First-principles data

O₂_ad → 2 O_ad on Ir(111) with a preadsorbed Cl layer of 7.8 atoms nm⁻², cell cross-section 1.03 nm^2
functional: harmonic transition-state theory on r2SCAN+rVV10//rev-vdW-DF2
remark: the same calculation in rev-vdW-DF2 missed its lab check on clean surfaces' barriers; the layer rearranges into a higher form than its reference, and a lower one may exist; the search may have missed a lower arrangement of the layer
lg(k_fwd/s⁻¹) at 200 °C: 10.5
lg(k_fwd/s⁻¹) at 300 °C: 11.0
lg(k_fwd/s⁻¹) at 400 °C: 11.3
log10 of the reverse rate constant in s⁻¹ at 300 °C, per site at unit coverages: -2.2